Simulation summary

PET-MAD-S 1.6 (machine-learned potential) gives MoV4Zr [F-43m] a lowest optical-branch frequency at the BZ center (negative for an imaginary mode) of 180.8 1/cm. PET-OMat-S+D3(BJ) (machine-learned potential) gives ZrTe2S6 [C2/m] (-3% biaxial strain in the (001) plane, other dimensions held) a ΔE vs. the undeformed cell of 11.22 meV per atom and an average in-plane stress (tensile positive) of -2.781 GPa.